First-principles data

- potassium thallium iodide KTl3I4 (space group Cmmm, no. 65): SevenNet-0 (machine-learned potential) E_f -1.01 eV per atom
- Ni2PtAl5 (space group Imm2): r2SCAN E_f -0.52 eV per atom
- zirconium nickel silicide Zr4NiSi4 (space group C2/m, no. 12): r2SCAN E_f -0.97 eV per atom
- CaZnGe (space group P63/mmc): PET-OMAD-S (machine-learned potential) E_f -0.56 eV per atom
- Zr4O4TeS3 (space group I4mm): r2SCAN (remark: doubtful: it includes the strain energy of another functional's geometry) E_f -2.65 eV per atom
- PtGe3SSe3 (space group Cm, no. 8): PBEsol E_f -0.21 eV per atom
- Sr2PdAl intermetallic (space group R3m, no. 160): r2SCAN E_f -0.50 eV per atom
- La5Ga4 intermetallic (space group C2/m, no. 12): r2SCAN E_f -0.61 eV per atom
- MnCu5 intermetallic (space group Cmmm, no. 65): MACE-MPA-0 (machine-learned potential) E_f 0.05 eV per atom
- Ag2TiWO6 (space group R3): PBEsol E_f -1.81 eV per atom
- BePb5S4Te2 (space group P3m1, no. 156): PBEsol E_f -0.30 eV per atom
- Hf5Tl2N3 (space group R-3m): PBEsol E_f -1.25 eV per atom
- MnCo3 (space group P63/mmc): PBEsol (remark: doubtful: it relaxed to a cell whose proportions differ from the given one's by over 8%) E_f 0.01 eV per atom
- lead magnesium sulfide Pb3MgS4 (space group Pmm2, no. 25): PET-OMat-S (machine-learned potential) E_f -0.71 eV per atom
- NaSnPO5 (space group C2/c): PBEsol E_f -2.08 eV per atom
- YRuPt (space group Imma): PBEsol E_f -0.71 eV per atom
- Au3Ga (space group R3): LDA (remark: doubtful: it includes the strain energy of another functional's geometry) E_f -0.07 eV per atom
- tantalum molybdenum carbide Ta3MoC4 (space group Pm-3m, no. 221): RPA@r²SCAN E_f -0.51 eV per atom
- americium bromide AmBr3 (space group P6_3/m, no. 176): PBEsol E_f -1.77 eV per atom
- sodium niobium fluoride NaNbF3 (space group Imma, no. 74): r2SCAN (remark: doubtful: the cells may be in different spin or electronic states, so their differences needn't come from the stated change) E_f -2.31 eV per atom
- titanium cobalt nickel germanide TiCoNi2Ge2 (space group P4mm, no. 99): LDA (remark: doubtful: it includes the strain energy of another functional's geometry) E_f -0.33 eV per atom
- ScTa2Ga4 (space group I4/mmm): MACE-MPA-0 (machine-learned potential) E_f -0.35 eV per atom
- dysprosium manganese antimonide DyMnSb2 (space group P4/nmm, no. 129): r2SCAN E_f -0.75 eV per atom
- Pd7Si (space group Fm-3m): TM (remark: doubtful: it includes the strain energy of another functional's geometry) E_f -0.24 eV per atom